Calculated properties

[mBEEF] CaCuSb (P6_3/mmc, no. 194), Bi_Ca, on 1 of 8 sublattice sites (remark: doubtful: it includes the strain energy of another functional's geometry): substitution energy = 3.3 eV
[GGA-PBEsol] AlB2PAs2 (Imm2, no. 44): VRH shear modulus G = 82.63 GPa, Young's modulus (Voigt–Reuss–Hill average) = 200.3 GPa, Poisson's ratio ν_H in the Hill approximation = 0.212, polycrystalline P-wave velocity = 7.458 km/s, shear sound speed (polycrystalline) = 4.507 km/s, elastic Debye temperature θ_D = 593.5 K
[r²SCAN] (010)-oriented CaTa2O6 surface (C2/m, no. 12), film thickness 5.7 Å: ionisation energy = 6.6 eV
[MACE-MPA-0 (machine-learned potential)] Ba2CaFeO6 (Fm-3m): lowest zone-centre optic mode frequency (negative when imaginary) = 83.69 cm^-1
[GGA-PBEsol] (11-20)-oriented Ru5Pt surface (P-6m2, no. 187), film thickness 8.1 Å: γ_surf = 3.5 J m⁻²
[PBEsol+DMFT] (110)-oriented NbRhCoGa surface (F-43m, no. 216), film thickness 4.3 Å: calculated band gap = 0.0 eV
[r2SCAN+SOC] (001)-oriented CaRhSn2 surface (Cmcm, no. 63), film thickness 11.2 Å: γ_surf = 0.9 J m⁻²
[GGA-PBEsol] ScHfN (P3m1, no. 156), neutral Vac_Sc, 27-site supercell: mean density of states in a window of roughly ±0.4 eV centred on E_F = 0.724 states/eV per atom
[HSE06] (101)-oriented La2Y4Sn3O2 surface (I4/mmm, no. 139), film thickness 4.6 Å: calculated band gap = 0.0 eV
[HSE06] MgLaSn (P4/nmm, no. 129), neutral Mg_Sn, vs. pure elements, 24 atoms/cell (remark: doubtful: it includes the strain energy of another functional's geometry): formation energy E_f = 2.1 eV
[r2SCAN+SOC] Y3PdZn3Si2 (P-62m, no. 189): formation enthalpy = -0.8 eV/atom
[TM] (110)-oriented PbSe2 surface (Pa-3, no. 205), film thickness 5.1 Å: electron affinity = 3.5 eV
[GGA-PBEsol] Ni2Fe2Co3 (Cm, no. 8): unit cell dimension a = 4.265 Å, lattice parameter b = 2.464 Å, unit cell dimension c = 14.18 Å, D_calc = 9.091 g cm⁻³, average nearest-neighbor distance ⟨d_NN⟩ = 2.452 Å, avg. distance from Co to its 12 NNs = 2.462 Å
[r²SCAN] MnCo3Ga4 (P4/mmm, no. 123): net spin moment = 0.6 μ_B/atom
[HSE06] ZnGaAsS (R3m): calculated direct gap E_g,dir = 1.834 eV
[PBEsol+U] RbGd2CuS4 (Cmcm, no. 63), Lu_Gd, Lu doping level: 25%: net spin magnetic moment per cell = 21 μB, highest spin magnetic moment among all atomic sites = 6.867 μB
[rMS-RPBEl] Ba2SrCa (P4/mmm, no. 123), Y_Sr, on 1 of 8 sublattice sites: mean density of states in a window of roughly ±0.4 eV centred on E_F = 1.527 states/eV per atom
[PET-OMat-S (machine-learned potential)] Pb4SnS4Se (Cm): cell volume per atom = 27 A^3/atom
[B3LYP] NaGeP (R3m), neutral P vacancy, 48-atom cell (remark: doubtful): calculated widest band gap in the vicinity of the Fermi level = 0.448 eV, calculated electronic gap between occupied and empty levels = 0.448 eV, net spin magnetic moment per cell = 1 μB
[WC] (100)-oriented ZrCoGe surface (P4/nmm, no. 129), film thickness 9.5 Å: mean density of states in a window of roughly ±0.2 eV centred on E_F = 0.706 states/eV per atom
[GGA-PBEsol] ZrRuIrAl (F-43m, no. 216), neutral Vac_Al, vs. pure elements, 32 atoms/cell: formation energy E_f = 4.6 eV
[LDA] (110)-oriented La3Pd2Au3 surface (Cmcm, no. 63), film thickness 7.7 Å: electron work function = 3.4 eV
[OFR2] A15 V3Sn (Pm-3n, no. 223), Pd_Sn, on 1 of 8 sublattice sites: mean density of states in a window of roughly ±0.4 eV centred on E_F = 1.268 states/eV per atom
[GGA-PBEsol] Ca9In4N (P-1), neutral Ca vacancy (11-fold site), 28-atom cell: mean density of states in a window of roughly ±0.4 eV centred on E_F = 0.640 states/eV per atom